When CsRbH2Te2 in No. 6 is calculated with DFT (PBEsol) (remark: without LO-TO splitting), the highest optical phonon frequency at Γ is 2000 cm^-1.
When Ta2Al3Co3 in No. 21 is calculated with PET-OMat-S (machine-learned potential), the formation enthalpy is -0.17 eV/atom.
When Ge2N2O in No. 36 (+2% uniaxial strain along [010], other dimensions held) is calculated with DFT (PBEsol) (remark: without LO-TO splitting), the highest optical phonon frequency at Γ is 878 cm^-1.
We ran DFT (PBEsol) on Sc2IrPd in No. 123 and found that its mean atomic volume is 16.8 Å³ per atom.
When Al4P2AsSb in No. 38 is calculated with DFT (PBEsol), the B_0 is 72 GPa.
We ran DFT (PBEsol) on C15 NaPt2 in No. 227 and found that its intrinsic resistivity at 300 K is 11.7 uOhm cm.
When CdZn5S4Te2 in P3m1 is calculated with DFT (PBEsol), the mean atomic volume is 22.8 Å³ per atom.
We ran DFT (PBEsol) on CaAl2S4 in I422 and found that its minimum optical phonon frequency ω_min at the Γ point (imaginary modes negative) is 75.80 cm^-1, its mean electronic dielectric constant ε_∞ is 5.288, its mean long-wavelength refractive index is 2.300 and its Δn (n_e − n_o) is 0.131.
We ran mBEEF on KTlPb2Cl6 in R3 and found that its direction-averaged hole mass m_h (harmonic mean) is 0.552 m_0.
When Be2Zn3Se4Te in No. 160 (-2% biaxial strain in the (11-20) plane) is calculated with r²SCAN+D4, the calculated band-gap energy is 2.16 eV.
We ran r2SCAN meta-GGA on Zn4S2SeTe in No. 160 (remark: doubtful: it includes the strain energy of another functional's geometry) and found that its formation enthalpy is -0.48 eV/atom.
When In4Al3As2Bi5 in R3m is calculated with r2SCAN meta-GGA (remark: without LO-TO splitting), the highest optical phonon frequency at Γ is 339 cm^-1.
When NiSn2 in No. 225 is calculated with r2SCAN meta-GGA, the formation enthalpy is -0.13 eV/atom.
We ran GFN1-xTB (tight binding) on TaSi4C5 in P3m1 (remark: without LO-TO splitting) and found that its highest optical phonon frequency at Γ is 810 cm^-1.
When NiRh3Al6 in Amm2 is calculated with r2SCAN meta-GGA, the mean atomic volume is 13.4 Å³ per atom.
We ran r2SCAN meta-GGA on TiAuZn2 in No. 123 and found that its minimum optical phonon frequency ω_min at the Γ point (imaginary modes negative) is 95.32 cm^-1.